We ran r²SCAN+rVV10 on Ac3As2Se (Immm) and found that its width of the hyperbolic frequency range is 0.00 eV and its avg. Im ε_inter for λ from 800 to 2500 nm is 0.18.

We ran r2SCAN on Sc3Pd7 (C2/m) and found that its formation enthalpy is -0.90 eV per atom.